Simulation summary

interstitial nitrogen near the interface between amorphous SiO2 and the underlying amorphous InGaZnO4, 1.8 Å into the amorphous InGaZnO4 from interface 2, bonded to 1 Ga + 2 O at charge +3, bonded to 1 In + 1 O + 1 Si + 1 Zn at charge -1 by HSE06 hybrid DFT (remark: one site in one model; the glass itself may hold the carrier; this method missed its lab check) -> thermodynamic charge-state transition energy (+1/0) measured from the valence band top of amorphous InGaZnO4 1.91 eV, trap level (+1/0) below E_C of a-InGaZnO4 0.72 eV, thermodynamic charge-state transition energy (+1/0) measured from the valence band top of amorphous SiO2 3.07 eV, trap level (+1/0) below E_C of a-SiO2 4.40 eV
interstitial oxygen near the interface between amorphous HfO2 and the underlying amorphous InGaZnO4, 1.1 Å into the amorphous HfO2 from interface 2, bonded to 1 Hf + 1 O + 1 Zn at charge +2, bonded to 3 Hf at charge -2 by HISS (remark: one site in one model; a metastable level in HSE06; its depth differs with its charge; the same calculation in HSE06 missed its lab check) -> thermodynamic charge-state transition energy (+2/+1) measured from the valence band top of amorphous InGaZnO4 1.98 eV, thermodynamic charge-state transition energy (+1/0) measured from the valence band top of amorphous InGaZnO4 1.31 eV
nitrogen substituting for oxygen near the interface of amorphous Al2O3 on amorphous InGaZnO4, z = 2.7 Å into amorphous InGaZnO4, with z = 0 at interface 2 by HSE06 hybrid DFT (remark: one site in one model; the glass itself may hold the carrier; the defect moves or rebonds away from this site; includes a wider rearrangement of the stack; an unsure charge correction; this method missed its lab check) -> thermodynamic charge-state transition energy (+4/-1) measured from the valence band top of amorphous InGaZnO4 2.10 eV